First-principles data

Compound & Space group & Case & Functional & Remark & Result \\
\hline
amorphous WO3 slab with a surface OH density of 4.1 per nm², modeling the native oxide on tungsten & - & reaction [C4H10O3P]* + Ru(tmm)(CO)3 → [C4H10O3P]Ru(tmm)(CO)2* + CO (Ru(tmm)(CO)3 = tricarbonyl(trimethylenemethane)ruthenium) at a full inhibitor layer of butylphosphonic acid (bound by BuPO3H2 + OH* → PC4H10O3* + H2O; 1.4 per nm²), 1.46 nm² surface unit cell & optB88-vdW//r2SCAN+rVV10 & not checked against measurements; may be too low, as electrons probably enter the slab's coarsely sampled conduction band; one patch of a glass that a learned potential made & final-state energy with products adsorbed, relative to reactants at infinite separation 0.70 eV \\
amorphous indium gallium zinc oxide with an atomic ratio of In:Ga:Zn = 2:1:1 & - & O atom (bonded to 1 In, 1 Ga and 2 Zn; 2.67 Å from the defect) at an O vacancy holding one H (charge +1; as H on metal; the missing O was bonded to 2 In and 1 Ga; nearest metals In at 2.1 Å, In at 2.4 Å, Zn at 2.6 Å, Ga at 2.7 Å and Zn at 3.1 Å) & DFT (r2SCAN) & not checked against measurements; a learned potential made the glass; without the cell's charged background, about 0.2 eV higher per unit of positive charge; with the core hole its sign may differ & O 1s binding energy shift without final-state effects, relative to the O average in the defect-free film 0.73 eV; O 1s binding energy shift in the initial-state approximation, relative to the same atom without the defect 0.17 eV \\
gaseous methoxytrimethylsilane (SiMe3(OMe)) & - & O atom (bonded to C and Si), isolated molecule & r2SCAN+rVV10 & - & O–C bond length 1.41 Å; O–Si bond length 1.65 Å \\
Ru/o-Hf0.5Zr0.5O2/Ru stack in short circuit ((111)-oriented Pca2_1 film, (0001)-oriented metal) & - & 6 cation planes thick, ordered alloy, hcp Ru strained to fit the film, abrupt single-domain model, polarization counted from cubic fluorite, with Y in place of all the outermost cations and 1/2 O removed for each outermost cation at its top interface, polarized toward the top interface & PBEsol with a finer k-mesh on r2SCAN+rVV10 geometries & the same calculation in HSE06 missed its lab check & n-type SBH (polarization away from the interface) 1.51 eV; electron barrier Φe at the interface with positive bound polarization charge 1.78 eV; p-type SBH (polarization away from the interface) 2.45 eV; p-type Schottky barrier with polarisation pointing towards the interface 2.18 eV \\
Si(OH)F2–CH3 + F⁻(aq) (Si–C cleavage, low-k OSG cluster model) & - & 3 additional explicit water molecules, 1 M etchant, associative mechanism & DLPNO-CCSD(T)/CBS//B3LYP-D4 plus ωB97M-V/SMD solvation & this method missed its lab check & activation free energy at 25 °C (largest rise from the reactants or any earlier minimum) 161.5 kJ/mol; log10 of the Eyring rate constant per bond (s⁻¹) at 25 °C and 1 M etchant -15.5 \\
gaseous NCl⁺ & - & doublet, cation of: nitrogen monochloride & ωB97X-D3(BJ) & - & ZPE 0.075 eV; ωe 1209 cm-1 \\
calcium monosilicide (CaSi) & Cmcm & stoichiometric composition & RPBE + transition-state theory with r2SCAN vibrations & the same calculation in r2SCAN missed its lab check on diffusion in compounds; a lower path may exist & activation energy for net-transport (non-tracer) diffusion of whole formula units along the a axis at 300 °C 2.82 eV; common logarithm of the a-axis net-transport diffusivity (not the tracer value) of whole formula units in cm²/s at 100 °C -38.1; common logarithm of the a-axis net-transport diffusivity (not the tracer value) of whole formula units in cm²/s at 300 °C -24.8; common logarithm of the a-axis net-transport diffusivity (not the tracer value) of whole formula units in cm²/s at 400 °C -21.1 \\
single gas-phase pair of neutral K and Zn atoms & - & most stable electronic state found within the spin-unrestricted approach & scalar-relativistic r2SCAN & - & S² expectation value at an internuclear distance of 1.8 Å 0.76; S² expectation value at an internuclear distance of 2 Å 0.76; S² expectation value at an internuclear distance of 2.2 Å 0.76; S² expectation value at an internuclear distance of 2.4 Å 0.75; S² expectation value at an internuclear distance of 2.6 Å 0.76; S² expectation value at an internuclear distance of 2.8 Å 0.76 \\
tantalum nitride (TaN) & Fm-3m & random distribution of Cl on the N sublattice, 2.9 defects per 100 lattice sites, i.e. 6% of the N sublattice & DFT (PBEsol) & the perfect host distorts too & density 15.0 g cm⁻³; (V − V_perfect)/V_perfect at equal number of lattice sites (uncertainty ≥ 0.5 pp) 3.5 % \\
SiCH3 on the Si-terminated tetragonal MoSi2(112) surface at an initial O coverage of 14.5 atoms/nm² & - & 1.24 nm² surface supercell & rev-vdW-DF2 & the surface itself rearranges; the layer rearranges into a higher form than its reference, and a lower one may exist; the layer has a lower arrangement that the search missed; may include a further rebuilding of the surface & shortest adsorbate-surface Si-Si bond length 2.38 Å; shortest Si-Mo distance (adsorbate Si, surface Mo) 2.63 Å; d_max(C-H) within the adsorbate 1.10 Å; d(C–Si) in the adsorbate 1.92 Å \\
gaseous Ru(allyl)(CO)3 & - & name: (allyl)tricarbonylruthenium & B2GP-PLYP-D3(BJ)//ωB97X-D3(BJ) & not checked against measurements & vertical ionization energy 7.49 eV; IE_ad 6.86 eV; vertical electron affinity (VEA) 1.87 eV; adiabatic electron affinity 2.35 eV; E(neutral) − E(anion) at the anion's equilibrium geometry 2.97 eV \\
WC-type molybdenum phosphide & - & - & r2SCAN+rVV10//rev-vdW-DF2 & not checked against measurements & formation energy from the elements (from solid Mo and black phosphorus) -0.73 eV per atom \\
electron-induced loss of a singly charged hydrogen cation from gas-phase AlH(PH3) leaving neutral Al(PH3) and 2 free electrons & - & - & r2SCAN-D4//ωB97X-D3(BJ) & not checked against measurements & thermochemical threshold at 0 K 16.42 eV \\
gas-phase reaction Cu2(iPr-amd)2 → 2 Cu(iPr-amd) & - & iPr-amd: N,N'-diisopropylacetamidinate & ωB97M-V//PBE0-D3(BJ) & not checked against measurements & heat of dissociation at 298 K 393.5 kJ/mol \\
α-alumina & - & Ru interstitial defect, minimum-energy configuration at every charge state & DFT (r2SCAN) & not checked against measurements & charge-state +1 relaxation volume, Fermi level pinned to the valence band edge 16.7 Å³; Ω_rel for q = +1 with EF at the conduction-band minimum 24.6 Å³ \\
Mn at the Σ5 (001) twist boundary in face-centred cubic Ir & - & 0.74 nm² per solute atom & DFT (PBEsol) & only its sign in r2SCAN was checked against measurements & Rice-Wang change in work of separation per solute atom, solute left in its as-cleaved position (negative if embrittling) -0.02 eV \\
Si(100)-(2×1) with two F atoms per dimer, one at each end & - & C atom (in C2H6In; bonded to 3 H and In; one of 2 alike) of reacted InMe3 (split into C2H6FIn (with F from the slab, with no bond to the surface) and CH3 (on Si)), surface concentration Γ = 0.85 nm⁻² & r2SCAN ΔSCF on r2SCAN+rVV10 geometries & its lab check passed, but had no case like this; other products may be lower & BE(C 1s) relative to E_vac of the surface prior to adsorption (single-line experimental calibration) 289.77 eV \\
Pca2₁ HfO2 with 3.12% Sr on cation sites, compensated by vacancies on 1.56% of O sites & - & lattice-matched to the polar phase's (001) plane under -3% biaxial strain, own minimum-energy orientation, cation disorder from a single Hf31SrO63 SQS & DFT-LDA & not checked against measurements & ΔE vs. polar Pca21 film -63.1 meV per formula unit \\
amorphous indium gallium zinc oxide with an atomic ratio of In:Ga:Zn = 1:1:2 & - & O atom (bonded to 1 In, 1 Ga and 2 Zn at 1.88 to 2.28 Å), quenched structure 2, no defects & LAK on r2SCAN geometries & such values missed their lab check; a learned potential made the glass & electric quadrupole coupling constant C_Q of the O-17 nucleus -3.48 MHz \\
amorphous Ni50Ta50 with one added Ir atom & - & relaxed from the largest voids, site-averaged & PBEsol on r2SCAN geometries & not checked against measurements; a learned potential made the glass & E_sol vs. bulk Ir -0.44 eV; E_sol(TS) of the lowest-barrier hop, ref. bulk Ir 1.27 eV \\
decomposition of adsorbed SiI2N(C(CH3)(NCH3))(CH3) to adsorbed Me-amd and SiI2 on Si-terminated MnP-type RhSi(011) (lattice parameters b < a < c) & - & Me-amd: N,N'-dimethylacetamidinate & optB88-vdW//rev-vdW-DF2 & the same calculation in rev-vdW-DF2 missed its lab check & activation energy from the adsorbed reactant 0.55 eV \\
polar orthorhombic (Pca21) ZrO2 with Ti on 9.38% of the cation sites & - & stress-free, one quasi-random Zr29Ti3O64 cell & DFT (PBEsol) & not checked against measurements & bulk modulus K (VRH) 155 GPa; shear modulus G (VRH) 93 GPa \\
bare InAs(110) & - & etch step HBr(g) → Br (on 1 In) + H (on 1 As) (HBr splitting its H-Br bond, starting over In and As), 1.57 nm² cell & transition-state theory on HSE06-D3(BJ)//r2SCAN+rVV10 & not checked against measurements & log10 of the reaction rate per free site (s⁻¹) from the gas at 1 Torr and 600 °C 4.2; log10 of the first-order rate constant in s⁻¹ for reaction of the adsorbed reactant at 25 °C 9.0; log10 of the first-order rate constant in s⁻¹ for reaction of the adsorbed reactant at 250 °C 10.1; log10 of the first-order rate constant in s⁻¹ for reaction of the adsorbed reactant at 600 °C 10.7 \\
adsorbed Co cluster of size n = 5 on Al(111) & - & lowest-energy structure found, unreacted with the surface & r2SCAN+rVV10 & this method missed its lab check; rests on an intact structure that is metastable against reacting with the surface & island binding energy per atom with respect to well-separated adatoms (> 0 if bound) 0.73 eV; cohesive energy per atom of the adsorbed cluster, including its bonding to the surface, vs. free atoms (positive = bound) 3.90 eV; fragmentation energy, N → 3 + 2 atoms, both fragments adsorbed 1.28 eV \\